Cs2PdI2Br4 (I4/mmm)
functional: HSE
computed bandgap energy: 0.66 eV

TaIrB (tantalum iridium boride) (Pnma)
functional: GGA-PBE
net magnetic moment μ: 0.00 μ_B/atom